Simulation summary

Calculations on BiScO<sub>4</sub> (Cmmm) with r2SCAN+rVV10 yield a formation enthalpy of -2.20 eV per atom.
With r2SCAN meta-GGA, we obtain for FeB-type ZrSi a formation enthalpy of -0.98 eV per atom. In the lab, it shows a formation enthalpy of -37 kcal/mol (FeB type, 298 K).